| Formula | Space group | System | Method | A(¹³C) principal value (smallest in magnitude) [MHz] | Middle principal component of the carbon-13 HFC tensor (ordered by magnitude) [MHz] | A(¹³C) principal value (largest in magnitude) [MHz] | Core-polarization correction to the ¹³C Fermi-contact hyperfine coupling [MHz] |
|---|---|---|---|---|---|---|---|
| C | Fd-3m | B on C's site next to B on C's site, charge -1, spin 1/2, about D3d symmetry, nucleus: C with 4 C at 1.54 to 1.55 Å, 2.85 Å from the atom with the most spin, mean of 6 alike | HSE06 | -1.30 | -2.22 | -2.41 | 0.17 |